crystal & symmetry & system & method & remark & formation enthalpy [eV] \\
\hline
magnesium mercury sulfide Mg3HgS4 & No. 65 & neutral V_S defect (next to 1 Hg and 5 Mg), 32 atoms per supercell, pure elements as reference & DFT-r2SCAN & - & 1.71 \\
Al3 In1 P2 Sb2 & No. 156 & neutral In_P defect (next to 3 Al and 1 In), 32 atoms per supercell, pure elements as reference & TM & doubtful & 2.75 \\
Al1 Ga3 N1 P3 & No. 156 & neutral Ga_Al defect, 32 atoms per supercell, pure elements as reference & SevenNet-0 (machine-learned potential) & - & 0.46 \\
Y-Au-Sn compound YAu4Sn & No. 123 & neutral V_Sn defect, 24 atoms per supercell, pure elements as reference & rMS-RPBEl & doubtful: it includes the strain energy of another functional's geometry & 1.27 \\
ZrNbMn4 & F-43m & neutral Nb vacancy, 24-atom cell, from the pure elements & DFT-PBEsol & - & 3.58 \\
CaSb3 & C2/m & neutral Ca vacancy, 32-atom cell, Sb-rich & DFT-PBEsol & - & 1.11 \\
Sr-Zn-In compound Sr4ZnIn & No. 123 & neutral B_i defect, 24 atoms per supercell, pure elements as reference & r²SCAN+D3(BJ)-ATM+SOC & doubtful: it includes the strain energy of another functional's geometry & 1.37 \\
Cd2SSe & I-42d & neutral He interstitial, 40-atom cell, from the pure elements & PET-OMat-S (machine-learned potential) & - & 0.53 \\
AuIn & P21/m & neutral Au-on-In antisite, 24-atom cell, Au-rich & MACE-MPA-0 (machine-learned potential) & - & 0.14 \\
As2 In4 P1 Sb1 & No. 115 & neutral Sb_i defect, 32 atoms per supercell, pure elements as reference & DFT (LDA) & doubtful: it includes the strain energy of another functional's geometry & 2.49 \\
S4 Se3 Sn4 Te1 & No. 6 & neutral V_S defect (site 4 of 4), 24 atoms per supercell, pure elements as reference & rev-vdW-DF2 & doubtful: it includes the strain energy of another functional's geometry & 1.37 \\
HfAt4 & P-1 & neutral Hf vacancy, 30-atom cell, Hf-rich & DFT-PBEsol & doubtful: it includes the strain energy of another functional's geometry & 3.89 \\
Mg3Y3PtCuZn & P3 & neutral Mg interstitial, 27-atom cell, from the pure elements & DFT-HSE06 & doubtful: it includes the strain energy of another functional's geometry & 2.23 \\
niobium platinum oxide Nb5Pt3O & No. 193 & neutral V_O defect, 36 atoms per supercell, pure elements as reference & MACE-MPA-0 (machine-learned potential) & - & 3.74 \\
Ge4 S1 Se3 & No. 7 & neutral V_Ge defect (site 4 of 4), 32 atoms per supercell, pure elements as reference & vdW-DF-C09 & doubtful: it includes the strain energy of another functional's geometry & 1.63 \\
titanium platinum carbide Ti3PtC2 & No. 194 & neutral V_Ti defect (3-fold site), 48 atoms per supercell, pure elements as reference & r²SCAN+SOC & - & 4.99 \\